Simulation summary

At the r²SCAN molecular dynamics level, the recoil ejection of H from the surface of 4H-SiC(0001), with one OH on each top Si atom (kick along the outward normal to the H atom, which has 1 H-O bond to the surface and is outermost, 0.98 nm² cell at 0 K, one trajectory after a recoil of 6.218 eV) shows a maximum attractive force on the departing H atom of 5.68 eV/Å, a hydrogen height increase Δh at peak force of 0.79 Å, an angle between the flight direction and the surface normal as the H comes clear of 58 degrees, an E_kin,∥(H) on clearing the surface of 0.50 eV, a slab kinetic energy at the moment of H escape of 0.09 eV and a maximum atomic displacement in the slab as the H atom clears the surface of 0.19 Å.